{"formula": "low-density non-crystalline InGaZnO4 (mass density 5.53 g/cm³)", "case": "11 O atoms (those within 4 Å of the defect) at an O vacancy (charge 0; the missing O was bonded to 1 In, 1 Ga and 1 Zn; nearest metals Zn at 1.4 Å, Ga at 1.7 Å, In at 1.9 Å, Zn at 2.8 Å and Zn at 3.4 Å)", "xc": "r2SCAN", "remark": "not checked against measurements; a learned potential made the glass", "initial-state contribution to the mean oxygen 1s binding-energy shift from the same atoms in the absence of the defect [eV]": 0.04}
{"formula": "HfSiO4", "sg": "I41/amd", "case": "P on Si's site next to interstitial H, charge -2, C1 symmetry, local vibrational mode: the highest of 2, mainly a stretch of Si-H", "xc": "r2SCAN", "remark": "the structure may be metastable in r2SCAN", "fraction of the mode's kinetic energy localized on the defect's H atom": 0.97, "vibration angle of the defect's H atom with respect to the c-axis [deg]": 66}
{"formula": "methylated amorphous SiO2 (a model of SiOCH), with 2.8 Si-CH3 and 1.4 OH per nm²", "case": "reaction CoCp(CO)2 → Co(C5H5)(CO)* + CO (CoCp(CO)2 = dicarbonyl(cyclopentadienyl)cobalt) at a full inhibitor layer of bis(dimethylamino)dimethylsilane (bound by SiMe2(NMe2)2 + H* → SiC4H12N* + C2H7N; 0.7 per nm²), 1.45 nm² cell, gas at 10 Pa", "xc": "transition-state theory on rev-vdW-DF2//r2SCAN+rVV10", "remark": "not checked against measurements; one patch of a glass that a learned potential made; the slab may have a lower form; with estimated vibrations", "log10(k/s⁻¹) from the adsorbed state at 250 °C": -12.3}
{"formula": "cubic Mo", "sg": "Im-3m", "case": "F at a vacancy trap site, relative to the vacancy-free host, F adjacent to 5 Mo, HF as F source and H2 as by-product", "xc": "r2SCAN+rVV10 on rescaled r2SCAN geometries", "remark": "not checked against measurements", "solution energy E_sol excluding zero-point energy [eV]": 3.89, "ZPE-corrected solution energy (ZPE from r2SCAN) [eV]": 3.82}
{"formula": "H2NCH2CH2NH2-assisted aqueous reaction Si(NH2)2F-NHSiH3 + H2O (Si–N cleavage, silicon nitride cluster model)", "case": "3 added explicit waters, c(etchant) = 1 mol/L, along the associative path", "xc": "ωB97M-V/C-PCM//B3LYP-D4", "remark": "this method missed its lab check; the change with temperature is unreliable; probably overstates the barrier, as another protonated group would leave first; ωB97M-V's Si-N barriers are far below those from measured etch rates", "log10(k_Eyring/s⁻¹) per bond at 80 °C with 1 mol/L etchant": 2.2}
{"formula": "one HCl molecule on freestanding O-doped porous monolayer h-BN (one N and the three adjacent atoms removed, O substituting for the 6 rim atoms)", "xc": "transition-state theory on RPBE-D3(0) on r2SCAN+rVV10 geometries", "remark": "not checked against measurements; rough, by a factor of ten or more; no tunnelling", "log10 of the permeation rate per pore in s⁻¹ from the gas at 1 bar and 25 °C": -27.5, "log10 of the permeation rate per pore in s⁻¹ from the gas at 1 bar and 400 °C": -9.4}
{"formula": "gaseous SiMe(NH2)3", "case": "name: triamino(methyl)silane", "xc": "ωB97M-V//ωB97X-D3(BJ)", "N 2p character of the orbital vacated on vertical ionization [%]": 98, "r_rms (ionized orbital, vertical ionization) [Å]": 1.9}
{"formula": "cubic TiC", "sg": "Fm-3m", "case": "random vacancies on the Ti sublattice, 12% of Ti sites, equivalent to 5.8 per 100 total lattice sites", "xc": "LDA on PBEsol geometries", "remark": "many defects may have changed form on relaxing; some light atoms bonded to each other", "N(E_F) [states/(eV atom)]": 0.29}
{"formula": "exchange reaction HF + [NbOF4(H2O)]⁻ ⇌ H2O + [NbF5(OH)]⁻ in aq. solution", "xc": "PBE0-D3(BJ)/SMD//B3LYP-D4 with no outer waters", "remark": "not checked against measurements, and ωB97M-V/SMD's mean absolute error on binding constants is 8.1 log units", "decimal logarithm of the equilibrium constant K at 25 °C": 2.7}
{"formula": "second intermediate in the aqueous oxidation of the Ga-P bond of Ga(OH)2(H2O)-PH2 (a cluster model of GaP) by Br2", "case": "3 further explicit waters, etchant at 1 mol/L, multistep oxidation; at this point: with the bond whole and no new group other than water on the metal after the oxidant has split", "xc": "B3LYP-D4/C-PCM", "Ga–P distance to the leaving group [Å]": 2.444}
{"formula": "clean TiN(100)", "case": "N atom (bonded to 2 C and Hf, and to Ti of the surface; N-C 1.47 Å, N-Hf 2.16 Å, N-surface Ti 2.29 Å) of intact adsorbed HfCp(NMe2)3, surface coverage 0.86 nm⁻²", "xc": "PBEsol ΔSCF on r2SCAN+rVV10 geometries", "remark": "not checked against measurements; the hole is probably overscreened in this small cell", "N 1s binding energy shift with respect to N bound to 2 C and one Hf in gaseous CpHf(NMe2)3 after addition of the adsorbate-free surface's work function [eV]": -0.71}
{"formula": "near-interface O vacancy with N incorporated in an amorphous Al2O3/bixbyite In2O3(001) stack", "case": "4.7 Å deep in bixbyite-phase In2O3, relative to interface 1", "xc": "HISS", "remark": "one site in one model; shallow levels aren't counted", "q_stable (E_F = E_VBM of bixbyite In2O3) [e]": 3, "stable defect charge at E_F − E_VBM = E_g in bixbyite In2O3 [e]": -1}